monoclinic GaAlCu2O4 in No. 13 (SL with (m, n) = (2, 2)) was studied in DFT-PBEsol, where its average volume per atom equals 10.4 Å³ per atom. BaSbO3 in C2/m was studied in SevenNet-0 (machine-learned potential), where its average volume per atom equals 15.7 Å³ per atom.